Computed values

With DFT (PBE), we obtain for ScAl2InO6 (#146) (remark: doubtful: it includes the strain energy of another functional's geometry) a ΔE_f of -2.7 eV per atom. Calculations on GeSi3C3Sn (#156) with r2SCAN meta-GGA (remark: doubtful: it includes the strain energy of another functional's geometry) yield a ΔE_f of 0.0 eV per atom. Calculations on BaMg4La (#216) with DFT (PBEsol) yield a ΔE_f of -0.1 eV per atom. Calculations on Al7Mo (#200) with PET-MAD-S 1.6 (machine-learned potential) yield a ΔE_f of -0.1 eV per atom. Calculations on Ag6InSn (#123) with DFT (PBE) yield a ΔE_f of 0.0 eV per atom. Calculations on montroydite (HgO) (Pnma) with SevenNet-0 (machine-learned potential) (remark: doubtful: it includes the strain energy of another functional's geometry) yield a ΔE_f of -0.3 eV per atom. As measured, HgO (Pnma) has a formation enthalpy of -90.8 kJ/mol (298 K). With LDA+SOC, we obtain for WMoS3Se (#156) (remark: doubtful: it includes the strain energy of another functional's geometry) a ΔE_f of -0.9 eV per atom. Calculations on CaMnSe3 (#87) with DFT (PBE) (remark: not the ground state) yield a ΔE_f of -0.9 eV per atom. Calculations on Sr2SnTiO6 (#225) with DFT-LDA (remark: doubtful: it includes the strain energy of another functional's geometry) yield a ΔE_f of -3.0 eV per atom. Calculations on ZrCr3B2 (P6/mmm) with DFT (PBE) yield a ΔE_f of -0.3 eV per atom. Calculations on In4Al2As3Sb3 (#8) with r2SCAN meta-GGA yield a ΔE_f of -0.3 eV per atom. Calculations on MgScAlO4 (R3m) with DFT (PBEsol) yield a ΔE_f of -2.9 eV per atom.